Calculated properties

SG4 gives a Na-on-Nb substitution (NaNb) (site 1 of 2) in monoclinic Nb6C5 (1 out of 18) (remark: doubtful: it includes the strain energy of another functional's geometry) an energy of substitution of 4.23 eV.

PBEsol+DMFT gives Zn substituting for Fe in Ta4FeP (P4/mcc) (1 in 4) a maximum dynamically screened moment of a d shell in the paramagnetic state of 0.238 μB and a highest instantaneous on-site magnetic moment of the d electrons of 1.745 μB.

r²SCAN gives a (001) slab of Co2Pd3Ni4 (C2/m) (16.5 Å thick film) a surface energy σ of 2.01 J/m2.

SOGGA predicts that the (010) surface of V3Mo (Immm) (12.8 Å film) (remark: doubtful: it includes the strain energy of another functional's geometry) has a surface energy σ of 2.97 J/m2.